Simulation summary

At the HSE12s level, tetragonal TiRh (uniaxially strained by +1.5% along [001]) shows a mean Fermi velocity of 5.926 10⁵ m/s.
According to r2SCAN, CoPd7Pt [Imm2] (spins alternating (001) planes) has a density of states within about 0.4 eV of the Fermi level of 1.194 states/eV per atom and a largest spin moment on one atom of 2.379 μB.